amorphous gallium-zinc oxide (5:1 Ga:Zn), Ga atom (neighbours O at 1.79, 1.82, 1.89 and 1.90 Å; nearest metal Ga at 2.89 Å; 4.72 Å from the defect) at an O vacancy (charge +1; the missing O was bonded to 3 Ga; nearest metals Ga at 1.6 Å, Ga at 2.7 Å, Ga at 2.8 Å, Ga at 3.1 Å and Ga at 3.4 Å) by r2SCAN meta-GGA (remark: not checked against measurements; a learned potential made the glass; this method's Ga and In couplings were 30 to 70% too small in two measured radicals; the isotropic part lacks core polarization; this form is never the stable one in HSE06) => ⁶⁹Ga isotropic HFC constant 23.2 MHz, ⁶⁹Ga principal hyperfine coupling (smallest in magnitude) 22.4 MHz, intermediate-magnitude ⁶⁹Ga A-tensor principal component 22.7 MHz, ⁶⁹Ga HFC tensor principal value of greatest magnitude 24.5 MHz
amorphous InGaZnO$_4$ with a low mass density of 5.53 g cm⁻³, Ga atom (neighbours O at 1.83, 1.87 and 1.95 Å; nearest metal Ga at 2.76 Å; 1.83 Å from the defect) with the most spin in its sphere at an O vacancy (charge +1; the missing O was bonded to 3 In and 1 Ga; nearest metals Ga at 1.8 Å, In at 2.3 Å, In at 2.5 Å, In at 2.7 Å and Ga at 3.3 Å) by HSE06 on r2SCAN geometries (remark: not checked against measurements; a learned potential made the glass; this method's Ga and In couplings were 30 to 70% too small in two measured radicals; the isotropic part lacks core polarization; this form is never the stable one in HSE06) => ⁶⁹Ga isotropic HFC constant 2908 MHz, ⁶⁹Ga principal hyperfine coupling (smallest in magnitude) 2828 MHz, intermediate-magnitude ⁶⁹Ga A-tensor principal component 2831 MHz, ⁶⁹Ga HFC tensor principal value of greatest magnitude 3065 MHz
Ga$_2$O$_3$ with an amorphous structure, Ga atom (neighbours O at 1.85, 1.88, 1.89, 1.92 and 2.22 Å; nearest metal Ga at 2.80 Å; 4.99 Å from the defect) at an O vacancy (charge +1; the missing O was bonded to 3 Ga; nearest metals Ga at 1.6 Å, Ga at 2.8 Å, Ga at 2.9 Å, Ga at 3.2 Å and Ga at 3.3 Å) by LAK on r2SCAN geometries (remark: not checked against measurements; a learned potential made the glass; the isotropic part lacks core polarization; this form is never the stable one in HSE06) => ⁶⁹Ga isotropic HFC constant 73.0 MHz, ⁶⁹Ga principal hyperfine coupling (smallest in magnitude) 70.5 MHz, intermediate-magnitude ⁶⁹Ga A-tensor principal component 70.8 MHz, ⁶⁹Ga HFC tensor principal value of greatest magnitude 77.9 MHz
amorphous indium gallium zinc oxide with an atomic ratio of In:Ga:Zn = 1:1:2, Ga atom (neighbours O at 1.79, 1.81 and 1.82 Å; nearest metal In at 2.85 Å; 1.85 Å from the defect) with the most spin in its sphere at an O vacancy (charge +1; the missing O was bonded to 1 In and 2 Ga; nearest metals Ga at 1.8 Å, In at 2.3 Å, Ga at 3.0 Å, Zn at 3.1 Å and Ga at 3.4 Å) by HSE06 on r2SCAN geometries (remark: not checked against measurements; a learned potential made the glass; it may ionize in a larger cell; this method's Ga and In couplings were 30 to 70% too small in two measured radicals; the isotropic part lacks core polarization; this form is never the stable one in HSE06) => ⁶⁹Ga isotropic HFC constant 1132 MHz, ⁶⁹Ga principal hyperfine coupling (smallest in magnitude) 1081 MHz, intermediate-magnitude ⁶⁹Ga A-tensor principal component 1083 MHz, ⁶⁹Ga HFC tensor principal value of greatest magnitude 1233 MHz
amorphous Ga-Zn oxide (Ga:Zn = 1:1), Ga atom (neighbours O at 1.84, 1.84, 1.86 and 1.89 Å; nearest metal Ga at 3.04 Å; 4.73 Å from the defect) at an O vacancy (charge +1; the missing O was bonded to 2 Ga and 1 Zn; nearest metals Ga at 1.9 Å, Ga at 1.9 Å, Ga at 3.5 Å, Ga at 3.6 Å and Zn at 3.6 Å) by LAK on r2SCAN geometries (remark: not checked against measurements; a learned potential made the glass; the structure isn't a minimum in HSE06; the isotropic part lacks core polarization; this form is never the stable one in HSE06) => ⁶⁹Ga isotropic HFC constant 49.3 MHz, ⁶⁹Ga principal hyperfine coupling (smallest in magnitude) 45.6 MHz, intermediate-magnitude ⁶⁹Ga A-tensor principal component 45.7 MHz, ⁶⁹Ga HFC tensor principal value of greatest magnitude 56.6 MHz
amorphous indium gallium zinc oxide with an atomic ratio of In:Ga:Zn = 1:4:1, Ga atom (neighbours O at 1.85, 1.85, 1.88 and 1.88 Å; nearest metal Ga at 3.02 Å; 2.41 Å from the defect) at an O vacancy holding two H (charge +1; as two H on metals; the missing O was bonded to 3 Ga and 1 Zn; nearest metals Ga at 1.8 Å, Ga at 2.0 Å, Ga at 2.4 Å, Zn at 2.5 Å and Ga at 3.5 Å) by r2SCAN meta-GGA (remark: a learned potential made the glass; the structure isn't a minimum in HSE06; this method's Ga and In couplings were 30 to 70% too small in two measured radicals; the isotropic part lacks core polarization; this form is never the stable one in HSE06) => ⁶⁹Ga isotropic HFC constant -16.2 MHz, ⁶⁹Ga principal hyperfine coupling (smallest in magnitude) -15.7 MHz, intermediate-magnitude ⁶⁹Ga A-tensor principal component -16.3 MHz, ⁶⁹Ga HFC tensor principal value of greatest magnitude -16.5 MHz
amorphous gallium-zinc oxide (2:1 Ga:Zn), Ga atom (neighbours O at 1.81, 1.82, 1.84 and 1.87 Å; nearest metal Ga at 3.04 Å; 6.08 Å from the defect) at an O vacancy holding one H (charge 0; as H on metal; the missing O was bonded to 3 Ga; nearest metals Ga at 1.5 Å, Ga at 2.0 Å, Ga at 2.7 Å, Zn at 2.8 Å and Zn at 3.4 Å) by r2SCAN meta-GGA (remark: not checked against measurements; a learned potential made the glass; this method's Ga and In couplings were 30 to 70% too small in two measured radicals; the isotropic part lacks core polarization; this form is never the stable one in HSE06) => ⁶⁹Ga isotropic HFC constant 85.3 MHz, ⁶⁹Ga principal hyperfine coupling (smallest in magnitude) 81.9 MHz, intermediate-magnitude ⁶⁹Ga A-tensor principal component 82.6 MHz, ⁶⁹Ga HFC tensor principal value of greatest magnitude 91.4 MHz
amorphous In-Ga-Zn oxide (In:Ga:Zn = 1:2:1), Ga atom (neighbours O at 1.88, 1.89 and 1.91 Å; nearest metal Zn at 2.82 Å; 1.59 Å from the defect) with the most spin in its sphere at an O vacancy (charge +1; the missing O was bonded to 1 In and 2 Ga; nearest metals Ga at 1.6 Å, Ga at 2.8 Å, In at 2.8 Å, In at 2.9 Å and Zn at 3.2 Å) by HSE06 on r2SCAN geometries (remark: not checked against measurements; a learned potential made the glass; this method's Ga and In couplings were 30 to 70% too small in two measured radicals; the isotropic part lacks core polarization; this form is never the stable one in HSE06) => ⁶⁹Ga isotropic HFC constant 3281 MHz, ⁶⁹Ga principal hyperfine coupling (smallest in magnitude) 3199 MHz, intermediate-magnitude ⁶⁹Ga A-tensor principal component 3202 MHz, ⁶⁹Ga HFC tensor principal value of greatest magnitude 3441 MHz
amorphous In-Ga oxide (In:Ga = 1:5), Ga atom (neighbours O at 1.83, 1.86, 2.02 and 2.10 Å; nearest metal Ga at 2.97 Å; 3.67 Å from the defect) at an O vacancy (charge +1; the missing O was bonded to 3 Ga; nearest metals Ga at 1.8 Å, Ga at 1.8 Å, Ga at 2.0 Å, Ga at 3.3 Å and Ga at 3.5 Å) by LAK on r2SCAN geometries (remark: not checked against measurements; a learned potential made the glass; the isotropic part lacks core polarization; this form is never the stable one in HSE06) => ⁶⁹Ga isotropic HFC constant 178 MHz, ⁶⁹Ga principal hyperfine coupling (smallest in magnitude) 173 MHz, intermediate-magnitude ⁶⁹Ga A-tensor principal component 173 MHz, ⁶⁹Ga HFC tensor principal value of greatest magnitude 189 MHz
amorphous indium gallium zinc oxide with an atomic ratio of In:Ga:Zn = 2:1:2, Ga atom (neighbours O at 1.88, 1.91 and 1.94 Å; nearest metal In at 2.99 Å; 1.81 Å from the defect) with the most spin in its sphere at an O vacancy holding one H (charge 0; as H on metal; the missing O was bonded to 3 In and 1 Ga; nearest metals Ga at 1.8 Å, In at 2.4 Å, In at 2.5 Å, In at 2.6 Å and Ga at 3.4 Å) by LAK on r2SCAN geometries (remark: not checked against measurements; a learned potential made the glass; it may ionize in a larger cell; the isotropic part lacks core polarization; this form is never the stable one in HSE06) => ⁶⁹Ga isotropic HFC constant 3882 MHz, ⁶⁹Ga principal hyperfine coupling (smallest in magnitude) 3797 MHz, intermediate-magnitude ⁶⁹Ga A-tensor principal component 3798 MHz, ⁶⁹Ga HFC tensor principal value of greatest magnitude 4053 MHz
amorphous indium gallium zinc oxide with an atomic ratio of In:Ga:Zn = 1:3:2, Ga atom (neighbours O at 1.80, 1.81, 1.89 and 1.89 Å; nearest metal Ga at 3.09 Å; 2.49 Å from the defect) at interstitial H (charge 0; as H on metal; nearest metals Zn at 1.9 Å, Zn at 2.5 Å, Ga at 2.5 Å, Zn at 2.7 Å and Ga at 3.0 Å) by HSE06 on r2SCAN geometries (remark: a learned potential made the glass; the structure isn't a minimum in HSE06; this method's Ga and In couplings were 30 to 70% too small in two measured radicals; the isotropic part lacks core polarization; this form is never the stable one in HSE06) => ⁶⁹Ga isotropic HFC constant -45.5 MHz, ⁶⁹Ga principal hyperfine coupling (smallest in magnitude) -44.4 MHz, intermediate-magnitude ⁶⁹Ga A-tensor principal component -45.3 MHz, ⁶⁹Ga HFC tensor principal value of greatest magnitude -46.7 MHz
amorphous indium-gallium oxide (1:2 In:Ga), Ga atom (neighbours O at 1.85, 1.87 and 1.90 Å; nearest metal Ga at 2.90 Å; 1.52 Å from the defect) with the most spin in its sphere at an O vacancy (charge +1; the missing O was bonded to 1 In and 2 Ga; nearest metals Ga at 1.5 Å, Ga at 1.9 Å, In at 2.4 Å, Ga at 3.5 Å and Ga at 3.5 Å) by HSE06 on r2SCAN geometries (remark: not checked against measurements; a learned potential made the glass; this method's Ga and In couplings were 30 to 70% too small in two measured radicals; the isotropic part lacks core polarization; this form is never the stable one in HSE06) => ⁶⁹Ga isotropic HFC constant 1383 MHz, ⁶⁹Ga principal hyperfine coupling (smallest in magnitude) 1325 MHz, intermediate-magnitude ⁶⁹Ga A-tensor principal component 1326 MHz, ⁶⁹Ga HFC tensor principal value of greatest magnitude 1499 MHz
amorphous indium-gallium oxide (1:1 In:Ga), Ga atom (neighbours O at 1.82, 1.84, 1.86 and 2.20 Å; nearest metal Ga at 2.89 Å; 2.19 Å from the defect) at an O vacancy (charge +1; the missing O was bonded to 3 Ga; nearest metals Ga at 1.9 Å, Ga at 2.2 Å, Ga at 2.2 Å, Ga at 3.3 Å and In at 3.3 Å) by HSE06 on r2SCAN geometries (remark: not checked against measurements; a learned potential made the glass; it may ionize in a larger cell; this method's Ga and In couplings were 30 to 70% too small in two measured radicals; the isotropic part lacks core polarization; this form is never the stable one in HSE06) => ⁶⁹Ga isotropic HFC constant 198 MHz, ⁶⁹Ga principal hyperfine coupling (smallest in magnitude) 189 MHz, intermediate-magnitude ⁶⁹Ga A-tensor principal component 189 MHz, ⁶⁹Ga HFC tensor principal value of greatest magnitude 218 MHz
amorphous In-Ga-Zn oxide (In:Ga:Zn = 3:2:1), Ga atom (neighbours O at 1.84, 1.84 and 1.86 Å; nearest metal In at 2.87 Å; 1.82 Å from the defect) with the most spin in its sphere at an O vacancy (charge +1; the missing O was bonded to 3 In and 1 Ga; nearest metals Ga at 1.8 Å, In at 2.3 Å, In at 2.6 Å, In at 2.7 Å and In at 3.7 Å) by r2SCAN meta-GGA (remark: not checked against measurements; a learned potential made the glass; this method's Ga and In couplings were 30 to 70% too small in two measured radicals; the isotropic part lacks core polarization; this form is never the stable one in HSE06) => ⁶⁹Ga isotropic HFC constant 1822 MHz, ⁶⁹Ga principal hyperfine coupling (smallest in magnitude) 1761 MHz, intermediate-magnitude ⁶⁹Ga A-tensor principal component 1762 MHz, ⁶⁹Ga HFC tensor principal value of greatest magnitude 1941 MHz
amorphous indium gallium zinc oxide with an atomic ratio of In:Ga:Zn = 1:3:6, Ga atom (neighbours O at 1.83, 1.84 and 1.88 Å; nearest metal Ga at 2.78 Å; 1.69 Å from the defect) with the most spin in its sphere at an O vacancy (charge +1; the missing O was bonded to 2 Ga and 1 Zn; nearest metals Ga at 1.7 Å, Ga at 1.8 Å, Zn at 2.6 Å, Zn at 3.2 Å and Ga at 3.3 Å) by HSE06 on r2SCAN geometries (remark: not checked against measurements; a learned potential made the glass; this method's Ga and In couplings were 30 to 70% too small in two measured radicals; the isotropic part lacks core polarization; this form is never the stable one in HSE06) => ⁶⁹Ga isotropic HFC constant 846 MHz, ⁶⁹Ga principal hyperfine coupling (smallest in magnitude) 782 MHz, intermediate-magnitude ⁶⁹Ga A-tensor principal component 785 MHz, ⁶⁹Ga HFC tensor principal value of greatest magnitude 970 MHz
amorphous indium gallium zinc oxide with an atomic ratio of In:Ga:Zn = 2:1:1, Ga atom (neighbours O at 1.85, 1.89, 2.01 and 2.16 Å; nearest metal In at 3.00 Å; 1.78 Å from the defect) with the most spin in its sphere at an O vacancy (charge +1; the missing O was bonded to 1 In, 1 Ga and 1 Zn; nearest metals Ga at 1.8 Å, In at 2.3 Å, Zn at 2.6 Å, Ga at 3.4 Å and Zn at 3.5 Å) by r2SCAN meta-GGA (remark: not checked against measurements; a learned potential made the glass; it may ionize in a larger cell; this method's Ga and In couplings were 30 to 70% too small in two measured radicals; the isotropic part lacks core polarization; this form is never the stable one in HSE06) => ⁶⁹Ga isotropic HFC constant 1801 MHz, ⁶⁹Ga principal hyperfine coupling (smallest in magnitude) 1747 MHz, intermediate-magnitude ⁶⁹Ga A-tensor principal component 1750 MHz, ⁶⁹Ga HFC tensor principal value of greatest magnitude 1904 MHz